At the PBEsol+DMFT level, a sheet of Cu2CrSe4 (P-42m) (1 layer) shows a highest long-lived on-site d-electron moment in the paramagnetic (PM) phase of 0.146 μ_B and a largest unscreened (instantaneous) d-shell local moment of 1.904 μ_B.
According to r2SCAN, a neutral vacant vanadium site (Va_V) in VZrSe₄ (P2₁) (24-atom cell) has a DOS within ~0.4 eV of EF of 0.428 states/eV per atom, a near-EF spin polarization of 15.47 %, a total spin moment per cell of 1.42 μ_B and a largest local magnetic moment (spin contribution) of 1.430 μ_B.
At the PBEsol level, the (112̄0) surface plane of Ni₂PdPt (R3̄m) (4.0 Å film) shows a DOS within ~0.2 eV of EF of 1.815 states/eV per atom, a near-EF spin polarization of -73.97 % and a largest local magnetic moment (spin contribution) of 0.920 μ_B.
According to rVV10, a 2D sheet of Sn₂ZrS₅Se (Cm) (1 layer) has a cleavage energy of 0.34 J/m2.
At the HISS level, AuPtTi₆ (Pm3̄) shows a DOS within ~0.4 eV of EF of 0.732 states/eV per atom.
At the r2SCAN level, the (100) surface plane of CuAuPtTi (I4̄m2) (7.8 Å film) shows a DOS within ~0.2 eV of EF of 0.817 states/eV per atom.
According to PBEsol, a neutral hydrogen interstitial (Hᵢ) in Pt₆CrNb (P4/mmm) (32-atom cell, from the pure elements) has a defect formation enthalpy ΔHf of 0.34 eV.
At the LDA level, ordered MgZr₀.₅Ti₀.₅O₃ (P2₁/c) (remark: doubtful: it includes the strain energy of another functional's geometry) shows an E_form of -3.36 eV per atom.
At the GW (G₀W₀@r2SCAN) level, Ga₃N₂P (R3) shows a theoretical maximum bandgap in the neighbourhood of the Fermi energy of 1.216 eV and a theoretical gap between the highest occupied and lowest unoccupied levels of 1.216 eV.
According to r2SCAN, a thin film exposing the (101̄1) face of SnV (about 8 Å thick) has a work function Φ of 4.51 eV.
At the PET-OMat-S+D3(BJ) (machine-learned potential) level, the (001) surface of ScAgTe2 (P-421m) (13.7 Å film) shows a surface energy of 0.53 J/m2.
According to PET-OMat-S (machine-learned potential), a neutral zinc antisite on the copper site (Zn_Cu) (site 3 of 4) in Ga₂ZnCu₉ (P4/mmm) (48-atom cell, from the pure elements) has a defect formation enthalpy ΔHf of 0.12 eV.
According to r2SCAN+SOC, substitutional germanium on the carbon site (Ge_C) (site 2 of 4) in Nb₃Ta₄C₇ (R3̄m) (3.57% Ge) has a DOS within ~0.4 eV of EF of 0.318 states/eV per atom.
At the vdW-DF2 level, a neutral K-on-Sr antisite in KSrBrI2 (Cmcm) (30-atom cell) shows a theoretical maximum bandgap in the neighbourhood of the Fermi energy of 3.535 eV and a theoretical gap between the highest occupied and lowest unoccupied levels of 0.000 eV.
At the PBEsol level, a neutral vacant carbon site (Va_C) in AlTi₈C₄ (I4/m) (26-atom cell, from the pure elements) shows a defect formation enthalpy ΔHf of 2.76 eV.
According to PBEsol, PbSn₂TeO₄Br₂ (Amm2) has a S-wave velocity of the polycrystalline material of 1.937 km s⁻¹ and a Debye temperature derived from elastic moduli of 240.2 K.
At the LDA level, InSnI3 (Cmcm) shows a theoretical maximum bandgap in the neighbourhood of the Fermi energy of 1.480 eV and a theoretical gap between the highest occupied and lowest unoccupied levels of 1.480 eV.
At the PBEsol level, a neutral hydrogen interstitial (Hᵢ) in In₈Mg₄Ba (C2/m) (26-atom cell) shows a DOS within ~0.4 eV of EF of 0.383 states/eV per atom.
At the r2SCAN level, substitutional sulfur on the phosphorus site (S_P) in ordered Ga₀.₇₅Al₀.₂₅P₀.₂₅As₀.₇₅ (P3m1) (1 in 4) shows a cell parameter a of 3.985 Å, a c-axis lattice parameter of 12.99 Å, an average distance from the dopant site to its 4 nearest neighbors of 2.489 Å and a lattice volume change on a per-atom basis of 0.803 %.
According to HSE06+D3, ZnSn₂O₃ (Pmmn) has a cell volume per atom of 17.5 Å3/atom.
According to PET-MAD-S 1.6 (machine-learned potential), PbFrSb (C2/m) has a cell volume per atom of 45.7 Å3/atom.
At the vdW-DF2 level, GaAgAu₂Sc₄ (R3̄m) (remark: doubtful: it includes the strain energy of another functional's geometry) shows an E_form of -0.57 eV per atom.
At the PBEsol level, V₃CaO₈ (C2/m) shows a polycrystalline longitudinal elastic wave velocity vl of 6.024 km s⁻¹, a S-wave velocity of the polycrystalline material of 3.403 km s⁻¹ and a Debye temperature derived from elastic moduli of 476.8 K.
According to PBEsol, the (101) surface plane of TcCs₂Br₄I₂ (I4/mmm) (12.4 Å film) has a surface energy of 0.08 J/m2.
According to r2SCAN, RhIrBa₂Sb₂F₂ (P4̄m2) has a cell volume per atom of 22.8 Å3/atom.
At the r2SCAN level, the (010) surface plane of In₄NP₂As (Cm) (8.0 Å film) shows an ionisation energy of 5.38 eV.
At the PBEsol level, Nb substituting for Ti in TiWPt2Si4 (P4/mmm) (1 in 4) shows a DOS within ~0.4 eV of EF of 0.493 states/eV per atom.
According to HSE06, substitutional zinc on the gallium site (Zn_Ga) in GaNiPd (P4/nmm) (1 in 8) has a ΔE_sub of 1.07 eV.
According to mBEEF, InAuPt₆ (P4/mmm) has a DOS within ~0.4 eV of EF of 0.835 states/eV per atom.
At the rVV10 level, a 2D sheet of Ta₂MnS₆ (C2/m) (1 layer) shows a net spin moment of 0.12 Bohr magnetons per atom.
At the HSE06 level, a neutral In vacancy (12-fold site) in Y3PdIn5 (P31m) (27-atom cell, from the pure elements) (remark: doubtful: it includes the strain energy of another functional's geometry) shows a defect formation enthalpy ΔHf of 1.84 eV.
According to SCAN, NaPb4B3N6 (Im-3m) (remark: doubtful: it includes the strain energy of another functional's geometry) has an E_form of -0.20 eV per atom.